Simulation summary

Calculations on the (100) surface of MgZn2SSe2 (space group I-4m2) (6.0 Å film) with r2SCAN yield a surface energy γ of 0.52 J/m2.
Calculations on the (10-10) surface of KBiS2 (space group P-3m1) (10.5 Å film) with TPSS (remark: doubtful: it includes the strain energy of another functional's geometry) yield a surface energy γ of 0.28 J/m2.
With HSE06, we obtain for a MoCr(110) slab (space group Pm-3m) (12.7 Å thick) (remark: doubtful: it includes the strain energy of another functional's geometry) a surface energy γ of 3.50 J/m2.
Calculations on a hexagonal cesium vanadium trichloride(11-20) slab (7.2 Å thick) with r2SCAN (remark: not the ground state) yield a surface energy γ of 0.19 J/m2.
With PBEsol, we obtain for the (010) surface of Mg2Cu (space group Fddd) (8.9 Å film) a surface energy γ of 1.09 J/m2.
Calculations on a SrSn5Te6(010) slab (space group C2/m) (13.5 Å thick) with HSE06 (remark: doubtful: it includes the strain energy of another functional's geometry) yield a surface energy γ of 0.25 J/m2.
Calculations on the (11-20) surface of Na4AgCl5 (space group R-3m) (5.9 Å film) with PET-MAD-S 1.6 (machine-learned potential) yield a surface energy γ of 0.40 J/m2.
Calculations on a RuRh4Pt4(100) slab (space group I4/mmm) (16.3 Å thick) with r2SCAN+SOC (remark: doubtful: it includes the strain energy of another functional's geometry) yield a surface energy γ of 2.38 J/m2.
Calculations on a SrCa4S5(100) slab (space group C2/m) (11.6 Å thick) with PBEsol yield a surface energy γ of 1.28 J/m2.
Calculations on a SrMg2As2(11-20) slab (space group P-3m1) (13.2 Å thick) with PBEsol yield a surface energy γ of 0.85 J/m2.
With HSE12s, we obtain for a La3Ir3Ga2(010) slab (space group Cmcm) (11.8 Å thick) (remark: doubtful: it includes the strain energy of another functional's geometry) a surface energy γ of 0.87 J/m2.
Calculations on a Ga5As2Sb3(100) slab (space group I-4m2) (4.2 Å thick) with PET-MAD-S 1.6 (machine-learned potential) yield a surface energy γ of 0.49 J/m2.
With r2SCAN, we obtain for a MgCdSSe(010) slab (space group Cm) (8.3 Å thick) a surface energy γ of 0.45 J/m2.
With HSE06, we obtain for a TaNb2Mo3(110) slab (space group P4/mmm) (9.0 Å thick) (remark: doubtful: it includes the strain energy of another functional's geometry) a surface energy γ of 2.90 J/m2.
With r2SCAN, we obtain for a Bi3AsSe2(010) slab (space group C2/c) (13.8 Å thick) a surface energy γ of 0.16 J/m2.
Calculations on a Mg2Ta2O7(010) slab (space group P-1) (5.1 Å thick) with HSE06 yield a surface energy γ of 0.85 J/m2.